formula & case & functional & mean distance from B to 3 C neighbours (for the other of the defect's two B) [Å] & mean distance from B to 3 C neighbours (for one of the defect's two B) [Å] \\
\hline
diamond (carbon) & complex of B on a lattice site and B on a lattice site, q = 0, point group D$_{3d}$ & PBEsol at r²SCAN's lattice & 1.539 & 1.539 \\